{"formula": "TaIrRh", "sg": "P63/mmc", "xc": "PBEsol", "density of states N(E) averaged over approximately E_F ± 0.2 eV [states/eV per atom]": 0.693, "modulus of rigidity (Hill average) [GPa]": 114.2, "polycrystalline Young's modulus (Hill) [GPa]": 304.1, "second-order elastic constant C11 [GPa]": 503.9, "second-order elastic constant C12 [GPa]": 266.7, "second-order elastic constant C13 [GPa]": 160.2}
{"formula": "Ti₅In₂Sb", "sg": "I4/mmm, #139", "case": "(100) facet, 10.4 Å thick film", "xc": "PBEsol", "density of states N(E) averaged over approximately E_F ± 0.2 eV [states/eV per atom]": 1.016}